Computed values

## GaN (gallium nitride), substitutional Sb impurity at the Ga site, charge +1, spin 1/2, about C3v symmetry, nucleus: Ga with 4 N at 1.93 to 1.96 Å, 1.96 Å from the atom with the most spin, mean of 3 alike
r2SCAN on HSE06 geometries results
nuclear quadrupole coupling constant (NQCC) of gallium-69: 11.0 MHz
Voronoi spin population of the atom: 0.002 electrons

## monoclinic gallium(III) oxide, N at an interstitial site, charge +2, spin 1/2, about C1 symmetry, nucleus: Ga with 4 O at 1.83 to 1.89 Å, 2.86 Å from the atom with the most spin
r2SCAN on HSE06 geometries results
nuclear quadrupole coupling constant (NQCC) of gallium-69: 14.2 MHz
Voronoi spin population of the atom: 0.002 electrons